Formula & Symmetry & Functional & Result \\
\hline
Pb$_4$CdTe$_3$Se$_2$ & #12 & r2SCAN meta-GGA & mean interatomic distance between tellurium and its 6 nearest neighbouring atoms 3.199 Å; mean interatomic distance between selenium and its 6 nearest neighbouring atoms 3.109 Å \\
SiSSe & #9 & PBE0 & volume 24.6 Å3/atom \\